Simulation summary

[a collision-limit estimate on PBE0-D3(BJ)] gas-phase reaction CoI(CO)4 → Co(CO)4 + I (remark: not checked against measurements): log10 of an upper bound on the high-pressure rate constant in s⁻¹ (200 °C) = 0.6, log10 of an upper bound on the high-pressure rate constant in s⁻¹ (300 °C) = 3.5, log10 of an upper bound on the high-pressure rate constant in s⁻¹ (400 °C) = 5.5
[a collision-limit estimate on PBE0-D3(BJ)] gas-phase reaction Ga(CF3)Cl2 → GaCl2 + CF3 (remark: not checked against measurements): log10 of an upper bound on the high-pressure rate constant in s⁻¹ (200 °C) = -10.4, log10 of an upper bound on the high-pressure rate constant in s⁻¹ (300 °C) = -5.4, log10 of an upper bound on the high-pressure rate constant in s⁻¹ (400 °C) = -1.9
[a collision-limit estimate on r2SCAN-D4//PBE0-D3(BJ)] gas-phase reaction ZrFCl3 → ZrCl3 + F (remark: not checked against measurements): log10 of an upper bound on the high-pressure rate constant in s⁻¹ (200 °C) = -53.1, log10 of an upper bound on the high-pressure rate constant in s⁻¹ (300 °C) = -40.9, log10 of an upper bound on the high-pressure rate constant in s⁻¹ (400 °C) = -32.3
[a collision-limit estimate on PBE0-D3(BJ)] gas-phase reaction NbF5(NMe3) → NbF5 + NMe3 (remark: not checked against measurements): log10 of an upper bound on the high-pressure rate constant in s⁻¹ (200 °C) = 5.6, log10 of an upper bound on the high-pressure rate constant in s⁻¹ (300 °C) = 7.7, log10 of an upper bound on the high-pressure rate constant in s⁻¹ (400 °C) = 9.2
[a collision-limit estimate on PBE0-D3(BJ)] gas-phase reaction SiH3Br → SiH3 + Br (remark: not checked against measurements): log10 of an upper bound on the high-pressure rate constant in s⁻¹ (200 °C) = -24.8, log10 of an upper bound on the high-pressure rate constant in s⁻¹ (300 °C) = -17.6, log10 of an upper bound on the high-pressure rate constant in s⁻¹ (400 °C) = -12.5
[a collision-limit estimate on r2SCAN-D4//PBE0-D3(BJ)] gas-phase reaction [W(OH)5]2 → 2 W(OH)5 (remark: not checked against measurements; a ground state's spin is unsure): log10 of an upper bound on the high-pressure rate constant in s⁻¹ (200 °C) = 9.2, log10 of an upper bound on the high-pressure rate constant in s⁻¹ (300 °C) = 11.1, log10 of an upper bound on the high-pressure rate constant in s⁻¹ (400 °C) = 12.5
[a collision-limit estimate on PBE0-D3(BJ)] gas-phase reaction Mg(SiMe3)2 → Mg(SiMe3) + SiMe3 (remark: not checked against measurements): log10 of an upper bound on the high-pressure rate constant in s⁻¹ (200 °C) = -4.3, log10 of an upper bound on the high-pressure rate constant in s⁻¹ (300 °C) = -0.2, log10 of an upper bound on the high-pressure rate constant in s⁻¹ (400 °C) = 2.6
[a collision-limit estimate on CCSD(T)//PBE0-D3(BJ)] gas-phase reaction [AlH2I]2 → 2 AlH2I (remark: not checked against measurements): log10 of an upper bound on the high-pressure rate constant in s⁻¹ (200 °C) = 4.6, log10 of an upper bound on the high-pressure rate constant in s⁻¹ (300 °C) = 7.0, log10 of an upper bound on the high-pressure rate constant in s⁻¹ (400 °C) = 8.7